Computed values

evGW0@r²SCAN gives KB3S5 in P1 (+1.2% uniaxial strain along [010]) a computed electronic band gap of 4.70 eV.
r²SCAN gives orthorhombic PbCdGeO<sub>4</sub> in Pmc2<sub>1</sub> (+1.6% biaxial strain in (100), no Poisson relaxation) a computed electronic band gap of 0.00 eV.
GGA-PBEsol predicts that cubic Sr<sub>6</sub>N<sub>2</sub>BiSb in Fm-3m has a transverse acoustic velocity v<sub>T</sub> in polycrystalline form of 2.757 km/s and an elastic Debye temperature θ<sub>D</sub> of 299.5 K.
GGA-PBEsol gives orthorhombic Pd<sub>4</sub>Ba<sub>4</sub>Te<sub>3</sub>Se in Imm2 an atomic volume of 27.2 A^3/atom.
GGA-PBEsol predicts that orthorhombic Mg<sub>2</sub>C<sub>3</sub> in Pnnm (under +2.25% shear between [001] and [010]) has a static dielectric constant κ of 10.7.
HSEsol predicts that MoCoRh5Pb in Pmmm has a computed electronic band gap of 0.00 eV.
GGA-PBEsol predicts that Pt3Ni2Au in P4/mmm (at 10 GPa) (remark: without LO-TO splitting) has a highest Γ-point phonon frequency of 271 cm-1.
r²SCAN predicts that ScNb5 in Cmmm has a mass density of 7.531 g cm⁻³, a mean nearest-neighbor separation of 2.844 Å, an a of 4.744 Å, a cell length b of 9.937 Å, a cell length c of 4.766 Å and a first-shell ⟨d⟩ at the Nb site of 3.030 Å.
SCAN0 gives tetragonal BaO<sub>2</sub> in I4/mmm (-0.75% strain applied along the [110] axis) a computed min. direct gap of 4.826 eV.
optB86b-vdW+SOC predicts that tetragonal AlCuFe in P4/nmm has a computed electronic band gap of 0.00 eV.
r²SCAN predicts that hexagonal AgZn<sub>3</sub> in P-6m2 has an intraband plasma frequency ω<sub>p</sub> (isotropic average) of 8.229 eV, an ab-plane unscreened plasma frequency of 8.139 eV, an ω<sub>p</sub> ∥ c of 8.405 eV, a direction-averaged ρλ of 9.936 10⁻¹⁶ Ω m², a basal-plane ρλ of 9.633 10⁻¹⁶ Ω m² and a ρ<sub>0λ</sub> along c of 10.60 10⁻¹⁶ Ω m².
SOGGA predicts that hexagonal SnCu in P6/mmm has a N(E) within ~0.2 eV of E<sub>F</sub> of 0.387 states/eV per atom.
HSE06+BSE gives rhombohedral LaGaO3 in R-3c a n at 589 nm including e–h interaction of 2.183.
MACE-MPA-0 (machine-learned potential) gives Ba4O3 in P-43m an aggregate compressional wave velocity V<sub>P</sub> of 2.857 km/s, a transverse acoustic velocity v<sub>T</sub> in polycrystalline form of 1.463 km/s and an elastic Debye temperature θ<sub>D</sub> of 152.4 K.
SCAN predicts that cubic Al<sub>3</sub>Cu in Pm-3n has a N(E) within ~0.2 eV of E<sub>F</sub> of 0.378 states/eV per atom.
GGA-PBEsol gives rhombohedral ScLuB<sub>2</sub>O<sub>6</sub> in R-3 (+0.5% strain applied along the [0001] axis) an atomic volume of 10.6 A^3/atom.
r²SCAN+SOC predicts that cubic Pt<sub>3</sub>Co in Pm-3m ((001) plane strained biaxially by -3%) has a computed electronic band gap of 0.00 eV.
MACE-MPA-0 (machine-learned potential) predicts that tetragonal ordered Zr<sub>0.5</sub>Ti<sub>0.5</sub>O<sub>2</sub> in I-4m2 has an atomic volume of 13.4 A^3/atom.
r²SCAN predicts that HfZrAu8 in P4/m has a formation enthalpy of -0.44 eV/atom.
r²SCAN gives YRhC2 in Amm2 (-1% uniaxial strain along [010]) (remark: doubtful) a Fermi velocity averaged over the Fermi surface of 3.669 10⁵ m/s.
r²SCAN predicts that tetragonal Sn<sub>2</sub>FeMnLa in I-4m2 (remark: not the ground state) has a mass density of 7.020 g cm⁻³, a mean nearest-neighbor separation of 2.832 Å, an a of 4.400 Å, a cell length c of 11.90 Å and a mean Sn-site bond distance (CN = 4) of 2.682 Å.
LDA gives hexagonal VMoP in P-62m (remark: doubtful: it includes the strain energy of another functional's geometry) a formation enthalpy of -0.66 eV/atom.
PBEsol+D3(BJ) predicts that Ba3SnS4 in Pmm2 (at 6 GPa) has an atomic volume of 24.9 A^3/atom.
r²SCAN0 predicts that Ga2AlPSb2 in I-4m2 has a computed min. direct gap of 2.188 eV.